Within ωB97M-V/SMD//B3LYP-D4, the intermediate in the aqueous cleavage of the Si-Si bond of SiH2F-SiH3 (a cluster model of silicon) by OH⁻ with N(CH3)4⁺ (3 further explicit waters, etchant at 1 mol/L, its parts already together, associative path; at this point: adduct) is found to have a Wiberg index of the scissile Si–Si bond to the leaving group of 0.94, a central Si atomic charge (IAO) of 0.93 e, an IAO-derived partial atomic charge on the Si being displaced of 0.29 e and a Wiberg bond index of the newly formed Si–O bond of 0.48.
the second transition state in the aqueous oxidation of the Si-Si bond of SiH2(OH)-SiH3 (a cluster model of silicon) by H2SO5 (3 further explicit waters, etchant at 1 mol/L, its parts already together, multistep oxidation; at this point: Si-O forms, Si-Si breaks, O-O breaks and 2 H transfers) was studied in ωB97M-V/SMD//B3LYP-D4, where its Wiberg index of the scissile Si–Si bond to the leaving group equals 0.71, its central Si atomic charge (IAO) equals 0.95 e and its IAO-derived partial atomic charge on the Si being displaced equals 0.42 e.
Within ωB97M-V/SMD//B3LYP-D4, the first transition state in the aqueous cleavage of the Si-Si bond of Si(OH)F-Si on an edge of a ten-atom cage cut from silicon and capped with H, as on a (100) face (a cluster model of silicon) by HF2⁻ with NH4⁺ (3 further explicit waters, etchant at 1 mol/L, its parts already together, associative path; at this point: Si-F forms and 2 H transfers) is found to have a Wiberg index of the scissile Si–Si bond to the leaving group of 0.91, a central Si atomic charge (IAO) of 1.16 e, an IAO-derived partial atomic charge on the Si being displaced of -0.01 e and a Wiberg bond index of the forming Si–F bond of 0.16.
Within ωB97M-V/SMD//B3LYP-D4, the intermediate in the aqueous oxidation of the Si-Si bond of SiHF2-SiH3 (a cluster model of silicon) by H2O2 with HCl (3 further explicit waters, etchant at 1 mol/L, its parts already together, multistep oxidation; at this point: adduct) is found to have a Wiberg index of the scissile Si–Si bond to the leaving group of 0.90, a central Si atomic charge (IAO) of 1.31 e, an IAO-derived partial atomic charge on the Si being displaced of 0.30 e and a Wiberg bond index of the newly formed Si–O bond of 0.45.
the transition state in the aqueous oxidation of the Si-Si bond of SiH(OSiH3)2-SiH3 (a cluster model of silicon's native oxide) by H2O2 with HCl (3 further explicit waters, etchant at 1 mol/L, its parts already together, one-step oxidation; at this point: 2 Si-O bonds form, Si-Si breaks, O-O breaks and 3 H transfers) was studied in ωB97M-V/SMD//B3LYP-D4, where its Wiberg index of the scissile Si–Si bond to the leaving group equals 0.77, its central Si atomic charge (IAO) equals 1.27 e, its IAO-derived partial atomic charge on the Si being displaced equals 0.33 e and its Wiberg bond index of the forming Si–O bond equals 0.47.
Within ωB97M-V/SMD//B3LYP-D4, the second intermediate in the aqueous cleavage of the Si-Si bond of SiH(OSiH3)(SiH3)-SiH3 (a cluster model of silicon's native oxide) by F⁻ with NH4⁺ (3 further explicit waters, etchant at 1 mol/L, its parts already together, associative path; at this point: with the bond broken and a new group on the center) is found to have a Wiberg index of the scissile Si–Si bond to the leaving group of 0.25, a central Si atomic charge (IAO) of 1.18 e, an IAO-derived partial atomic charge on the Si being displaced of -0.21 e and a Wiberg bond index of the newly formed Si–F bond of 0.54.
Within ωB97M-V/SMD//B3LYP-D4, the transition state in the aqueous oxidation of the Si-Si bond of Si(SiH3)3-SiH3 (a cluster model of silicon) by H2O2 with HCl (3 further explicit waters, etchant at 1 mol/L, its parts already together, one-step oxidation; at this point: 2 Si-O bonds form, Si-Si breaks, O-O breaks and 2 H transfers) is found to have a Wiberg index of the scissile Si–Si bond to the leaving group of 0.80, a central Si atomic charge (IAO) of -0.20 e, an IAO-derived partial atomic charge on the Si being displaced of 0.59 e and a Wiberg bond index of the forming Si–O bond of 0.12.
the first intermediate in the aqueous cleavage of the Si-Si bond of Si(SiH3)3-SiH3 (a cluster model of silicon) by water (helped by NH3) (3 further explicit waters, etchant at 1 mol/L, associative path; at this point: adduct) was studied in ωB97M-V/SMD//B3LYP-D4, where its Wiberg index of the scissile Si–Si bond to the leaving group equals 0.96, its central Si atomic charge (IAO) equals 0.23 e, its IAO-derived partial atomic charge on the Si being displaced equals 0.36 e and its Wiberg bond index of the newly formed Si–O bond equals 0.36.
Within ωB97M-V/SMD//B3LYP-D4, the first transition state in the aqueous oxidation of the Si-Si bond of SiH(OH)-Si on an edge of a ten-atom cage cut from silicon and capped with H, as on a (100) face (a cluster model of silicon) by H2SO5 (3 further explicit waters, etchant at 1 mol/L, its parts already together, multistep oxidation; at this point: Si-O forms and 2 H transfers) is found to have a Wiberg index of the scissile Si–Si bond to the leaving group of 0.84, a central Si atomic charge (IAO) of 0.91 e, an IAO-derived partial atomic charge on the Si being displaced of -0.02 e and a Wiberg bond index of the forming Si–O bond of 0.46.
Within ωB97M-V/SMD//B3LYP-D4, the first transition state in the aqueous oxidation of the Si-Si bond of SiH(SiH3)(OH)-SiH3 (a cluster model of silicon) by H2O2 with NH3 (3 further explicit waters, etchant at 1 mol/L, its parts already together, multistep oxidation; at this point: Si-O forms and H transfer) is found to have a Wiberg index of the scissile Si–Si bond to the leaving group of 0.96, a central Si atomic charge (IAO) of 0.69 e, an IAO-derived partial atomic charge on the Si being displaced of 0.35 e and a Wiberg bond index of the forming Si–O bond of 0.09.
the first intermediate in the aqueous cleavage of the Si-Si bond of Si(OH)3-SiH2CH3 (a cluster model of carbon-doped silicon) by F⁻ (3 further explicit waters, etchant at 1 mol/L, associative path; at this point: adduct) was studied in ωB97M-V/SMD//B3LYP-D4, where its Wiberg index of the scissile Si–Si bond to the leaving group equals 0.86, its central Si atomic charge (IAO) equals 1.54 e, its IAO-derived partial atomic charge on the Si being displaced equals 0.50 e and its Wiberg bond index of the newly formed Si–F bond equals 0.42.
Within ωB97M-V/SMD//B3LYP-D4, the second transition state in the aqueous oxidation of the Si-Si bond of SiF-Si at a corner of a ten-atom cage cut from silicon and capped with H, as on a (111) face (a cluster model of silicon) by H2O2 with F⁻ (3 further explicit waters, etchant at 1 mol/L, its parts already together, multistep oxidation; at this point: Si-O forms, Si-Si breaks, O-O breaks and H transfer) is found to have a Wiberg index of the scissile Si–Si bond to the leaving group of 0.75, a central Si atomic charge (IAO) of 0.84 e and an IAO-derived partial atomic charge on the Si being displaced of 0.15 e.
Within ωB97M-V/SMD//B3LYP-D4, the second transition state in the aqueous oxidation of the Si-Si bond of SiH(OSiH3)2-SiH3 (a cluster model of silicon's native oxide) by H2O2 with F⁻ (3 further explicit waters, etchant at 1 mol/L, its parts already together, multistep oxidation; at this point: Si-O forms, Si-Si breaks and O-O breaks) is found to have a Wiberg index of the scissile Si–Si bond to the leaving group of 0.66, a central Si atomic charge (IAO) of 1.34 e and an IAO-derived partial atomic charge on the Si being displaced of 0.32 e.
the first intermediate in the aqueous cleavage of the Si-Si bond of Si(OH)3-SiF3 (a cluster model of silicon) by F⁻ (3 further explicit waters, etchant at 1 mol/L, associative path; at this point: adduct) was studied in ωB97M-V/SMD//B3LYP-D4, where its Wiberg index of the scissile Si–Si bond to the leaving group equals 0.71, its central Si atomic charge (IAO) equals 1.61 e, its IAO-derived partial atomic charge on the Si being displaced equals 1.45 e and its Wiberg bond index of the newly formed Si–F bond equals 0.49.
the first transition state in the aqueous cleavage of the Si-Si bond of SiH(OH)-Si on an edge of a ten-atom cage cut from silicon and capped with H, as on a (100) face (a cluster model of silicon) by acid hydrolysis with H3O⁺ (3 further explicit waters, etchant at 1 mol/L, direct path with no adduct; at this point: Si-O forms, Si-Si breaks and H transfer) was studied in ωB97M-V/SMD//B3LYP-D4, where its Wiberg index of the scissile Si–Si bond to the leaving group equals 0.12, its central Si atomic charge (IAO) equals 1.19 e, its IAO-derived partial atomic charge on the Si being displaced equals -0.41 e and its Wiberg bond index of the forming Si–O bond equals 0.69.
Within ωB97M-V/SMD//B3LYP-D4, the first transition state in the aqueous cleavage of the Si-Si bond of Si(OH)2-Si on an edge of a ten-atom cage cut from silicon and capped with H, as on a (100) face (a cluster model of silicon) by water (helped by NH3) (3 further explicit waters, etchant at 1 mol/L, associative path; at this point: Si-O forms and H transfer) is found to have a Wiberg index of the scissile Si–Si bond to the leaving group of 0.84, a central Si atomic charge (IAO) of 1.25 e, an IAO-derived partial atomic charge on the Si being displaced of -0.08 e and a Wiberg bond index of the forming Si–O bond of 0.41.